At the HSE06@PBE level, BaGaLiP2 (I-4m2) shows a calculated smallest direct gap of 1.141 eV.
According to vdW-DF-cx, a (010) slab of AgGaSeTe (Cc) (8.6 Å thick film) has a calculated smallest direct gap of 1.406 eV.